Calculated properties

Within r2SCAN, the (211) surface of full-Heusler Co2TiGe is found to have a γ_surf of 2.5 J m⁻². tetragonal BaAg2O4 in I41/a was studied in r2SCAN, where its formation energy from the elements equals -1.1 eV atom⁻¹. The (11-24) surface of TaMo3N6 in P63/mcm was studied in r2SCAN, where its γ_surf equals 2.1 J m⁻². Within r²SCAN+rVV10, cubic Li3TaTe4 in P-43m is found to have a calculated energy gap of 1.9 eV. monoclinic (CO2)(TeF6) in P2/m was studied in r²SCAN+rVV10, where its self-trapping energy of the electron polaron equals 0.97 eV and its energy of the self-trapped electron level below the conduction band edge equals 2.28 eV. The (130) surface of orthorhombic Hf3GeN in Cmcm was studied in BEEF-vdW, on RPBE's structures, where its BEEF-vdW hydrogen adsorption energy E_ads equals -1.25 eV. The (100) surface of monoclinic NaCu3Hf2O6 in C2/m was studied in r2SCAN, where its γ_surf equals 0.8 J m⁻². trigonal CoRuCu in P3m1 was studied in r2SCAN, where its atomic volume equals 12 Å³ per atom. cubic Mg12Zn3TcTe16 in I-43m was studied in r²SCANh (remark: the magnetic order is undecided), where its magnetic moment equals 0.2 μB/atom. The (310) surface of cubic Ta3Re2C in P4132 was studied in r2SCAN, where its γ_surf equals 3.0 J m⁻². Within r2SCAN, tetragonal CoIrGa2 in P4/mmm is found to have an incompressibility of 197 GPa. Within r2SCAN, the (113) surface of tetragonal Nd4Cu3Sb8 in P-42m is found to have a γ_surf of 0.8 J m⁻². Within r2SCAN, the (201) surface of TiSbTe in P4/nmm is found to have a work function φ of 4.8 eV. Within r²SCAN+rVV10, the (112) surface of monoclinic Ba5Ge2N6 in C2/c (remark: perhaps lowered by a distortion) is found to have a γ_surf of 0.8 J m⁻². Mn3Al4Si3 in Im-3m was studied in r2SCAN, where its highest magnetic moment on any atom equals 2.05 μ_B, its magnetisation μ0M equals 0.48 T, its absolute DOS spin polarization at EF equals 5 % and its FM stabilisation energy against the most favourable competing order equals 6 meV per magnetic atom. Within the study of a defect (r²SCAN+rVV10, against HSE06's band edges), interstitial H in Sn4TeSe3 in P213 is found to have a defect formation energy E_f (EF at midgap, most favorable chemical potentials) of 1.44 eV.